formula & space group & case & measured & method & remark & result \\
\hline
C$_2$NbTa & P3m1, No. 156 & - & - & DFT (PBE) & - & volume 11 Å³ per atom \\
orthorhombic tridymite (silica) & C222$_1$, No. 20 & +2% biaxial strain in the (001) plane & - & non-SCC DFTB (tight binding) & - & energy relative to the unstrained cell 2.655 meV/atom; mean in-plane stress, positive in tension 1.542 GPa \\
ordered AlTe₀.₅Se₀.₂₅S₀.₂₅ & #156 & - & - & PBE+D3(BJ) & - & lattice constant a 3.856 Å; lattice constant c 16.52 Å; density 3.701 g/cm³; mean distance to the nearest neighbour 2.518 Å; shortest distance from Se to its first shell of neighbours 2.490 Å; longest distance from Se to its first shell of neighbours 2.490 Å \\
lead sulfide & - & 2D slab, on the lattice of PbSe & - & DFT (PBEsol) & without LO-TO splitting & top optical phonon 284 cm⁻¹ \\
Hg5S2Se3 & I-4m2 & - & - & r2SCAN meta-GGA & doubtful: it includes the strain energy of another functional's geometry & energy of formation -0.2 eV per atom \\
AsB$_2$N & P$\bar{6}$m2, No. 187 & - & - & PET-OMAD-S (machine-learned potential) & doubtful: it includes the strain energy of another functional's geometry & energy of formation 0.7 eV per atom \\
Mo$_2$S$_3$Se & - & 2D slab & - & DFT-LDA & doubtful & electron affinity 4.0 eV \\
SnGe3 & P3m1 & - & - & GFN1-xTB (tight binding) & without LO-TO splitting & top optical phonon 249 cm⁻¹ \\
tetragonal ZrOS & P4/nmm & +3% uniaxial strain along [110], other dimensions held & - & DFT (PBEsol) & - & mean distance to the nearest neighbour 2.372 Å; shortest distance from S to its first shell of neighbours 2.730 Å; longest distance from S to its first shell of neighbours 3.055 Å \\
tetragonal perovskite lead titanate & - & at 5 GPa & PbTiO3 (tetragonal, P4mm) at ambient pressure: highest zone-centre phonon = 794 cm⁻¹ (single crystal, A1(LO3) mode, Raman) & DFT (PBEsol) & without LO-TO splitting & top optical phonon 598 cm⁻¹ \\
SrCoSO & Cmcm & - & - & DFT (PBE) & not the ground state & volume 17 Å³ per atom \\
SnSi7C5Ge3 & Pm & -0.75% biaxial strain in the (010) plane & - & DFT (PBEsol) & - & longest distance from Ge to its first shell of neighbours 2.607 Å; strain normal to the (010) plane 0.411 % \\